Computed values

formula  case  method  remark  quadrupole coupling C_Q of ¹⁷O [MHz]
InGaZnO4 (amorphous)  O atom (bonded to 1 Ga and 3 Zn; 3.87 Å from the defect) at interstitial H (charge -1; as a hydroxyl; nearest metals In at 2.6 Å, Zn at 2.6 Å, Ga at 2.7 Å, In at 2.7 Å and In at 2.7 Å)  LAK on r2SCAN geometries  such values missed their lab check; a learned potential made the glass; metals trap two of the electrons, and in HSE06 such forms are almost never as stable as charge +1  -2.18